According to r2SCAN+U, KSm2NiO5 (Pnma) has an atomic volume of 14.0 Å^3/atom.
According to r2SCAN+U, Na5Mn3O8 (C2) has a calculated direct gap E_g^dir of 0.39 eV.